DFT results

Crystal  Space group  Method  Remark  Formation energy [eV/atom]
MoCr2InB4  Pmmm  DFT (PBEsol)  -  -0.31
trigonal Hf₃Ta₂VN₆  P3m1, #156  r2SCAN meta-GGA  doubtful  -1.54
Rb2TlAs  Amm2  HSE06 hybrid DFT  -  -0.32
ZrMnNi6  P4/mmm  MACE-MPA-0 (machine-learned potential)  -  -0.25
LaRuC2  Cmcm  PET-OMAD-S (machine-learned potential)  -  -0.19
tetragonal ZrPt₄Au₄  I4/mmm, #139  DFT (PBEsol)  -  -0.34
orthorhombic magnesium indate  Cmce, #64  MS1  -  -1.84
monoclinic NaCuH₂S₂  Pm, #6  SevenNet-l3i5+D3(BJ) (machine-learned potential)  -  -0.46
hexagonal TiPdAl  P6₃/mmc, #194  HSE06 hybrid DFT  -  -0.77
rhombohedral MgSc₂SiSe₆  R3̄, #148  SevenNet-0 (machine-learned potential)  -  -1.10
orthorhombic Ta₂Nb₂Ru₅  Immm, #71  DFT (PBEsol)  -  -0.21
Sc4ZrO  C2/c  r2SCAN meta-GGA  -  -1.08
cubic Nb₇Ge  Pm3̄, #200  HSE06 hybrid DFT  -  -0.21
tetragonal CoPdSi₂  P4mm, #99  RPA@r²SCAN  -  -0.33
Zr3VN  C2/m  vdW-DF2  doubtful: it includes the strain energy of another functional's geometry  -0.60
trigonal MgLaNi₂In₂  P3̄m1, #164  DFT (PBEsol)  -  -0.30
orthorhombic La₃Ni₂Ge₂  Immm, #71  HSE06 hybrid DFT  -  -0.70
orthorhombic Mn₂Pd₃Au₃  Pmmm, #47  DFT-LDA  doubtful: it includes the strain energy of another functional's geometry  -0.08
tetragonal Hf₃FeIr₂  P4/mmm, #123  PET-OMat-S (machine-learned potential)  -  -0.72
MgHg3TeSe3  Cm  PET-OMat-S+D3(BJ) (machine-learned potential)  -  -0.36
rhombohedral InTlCl₆  R3̄, #148  SevenNet-0 (machine-learned potential)  -  -0.91
hexagonal MgZnSi  P6₃/mmc, #194  r²SCAN+SOC  -  -0.01
orthorhombic silver aluminum ditelluride  Amm2, #38  SOGGA  doubtful: it includes the strain energy of another functional's geometry  -0.13
TaNb5P6  Amm2  r2SCAN meta-GGA  -  -1.08
hexagonal ZrCuGa  P6₃/mmc, #194  r2SCAN meta-GGA  -  -0.49
monoclinic MnPt₂Co₃  C2/m, #12  MACE-MPA-0 (machine-learned potential)  -  -0.10
tetragonal ZrCu₄Al₈  I4/mmm, #139  rVV10  -  -0.25
tetragonal Co₄Fe₃Ni  P4̄m2, #115  DFT (PBEsol)  doubtful  0.03
trigonal ZrSb₂O₆F₂  P3̄m1, #164  rev-vdW-DF2  -  -2.02
orthorhombic Pt₅Ag₃  Amm2, #38  rev-vdW-DF2  doubtful: it includes the strain energy of another functional's geometry  0.00
Hf2Ge2TiO10  R3m  DFT (PBEsol)  -  -2.46
trigonal SnPtS₄  P3̄m1, #164  r²SCAN+D3(BJ)  -  -0.54